{"compound": "Ir2GeSb", "space_group": "P21/m", "system": "(101) surface", "method": "r2SCAN", "work function [eV]": 5.04}
{"compound": "In1 N2 O1 Sc4 Sr1", "space_group": "Cmcm", "system": "(010) surface plane", "method": "r2SCAN", "work function [eV]": 1.89}
{"compound": "Ga4 Mg3 Pt17", "space_group": "I4/mmm", "system": "(118) surface plane", "method": "r2SCAN", "work function [eV]": 4.86}
{"compound": "Al1 N1 Zr2", "space_group": "P63/mmc", "system": "(10-11) surface plane", "method": "r²SCAN+rVV10", "work function [eV]": 3.94}
{"compound": "Au3 Hf4 Os4 Ti2", "space_group": "I4/mmm", "system": "(001) surface plane", "method": "r2SCAN", "work function [eV]": 4.44}
{"compound": "Pt4Ge", "space_group": "I4/m", "system": "(101) surface", "method": "r2SCAN", "work function [eV]": 5.03}
{"compound": "C49 HfGe2", "system": "(021) surface plane", "method": "r2SCAN", "work function [eV]": 4.65}
{"compound": "C6 Nb7", "space_group": "C2/m", "system": "(102) surface plane", "method": "r2SCAN", "work function [eV]": 3.63}